Compound & Space group & System & Functional & max. power factor/τ (T = 300 K) [×10¹⁰ W/(m K² s)] & max. power factor/τ (T = 600 K) [×10¹⁰ W/(m K² s)] & max. power factor/τ (T = 900 K) [×10¹⁰ W/(m K² s)] \\
\hline
WO3 & Pbcm & holes & HSE06 with spin–orbit coupling & 28 & 59 & 85 \\